Simulation summary

orthorhombic Hf0.5Zr0.5O2(100)/amorphous SiO2 stack, O atom (bonded to 1 Si at 1.60 Å and 1 Hf at 2.03 Å with an angle of 100°; 4.4 Å from the defect's centre; 0.7 Å into the amorphous SiO2 from the interface) at an O vacancy (charge 0; 0.6 Å into the amorphous SiO2 from the interface) in a stack by PBEsol ΔSCF on HSE06 geometries (remark: atoms' shifts narrowly missed their lab check; one small model of the interface; the alloy is an ordered stand-in; includes a wider rearrangement of the stack) -> O 1s core-level shift relative to the same atom in the defect-free structure 0.01 eV, initial-state term of ΔE_B(O 1s) relative to the same atom in the defect-free model 0.10 eV, O 1s ΔBE, final-state part (with defect minus without, same atom) -0.09 eV
a-InGaZnO (In:Ga:Zn = 1:1:2), O atom (neighbours Ga at 1.86 Å (which has 4 O), In at 2.07 Å (6 O), In at 2.09 Å (5 O)), non-defective cell, melt-quench realization 8 by HSE06 ΔSCF on r2SCAN geometries (remark: not checked against measurements; a learned potential made the glass) -> oxygen 1s core-level binding energy minus its mean value in the film without defects 0.24 eV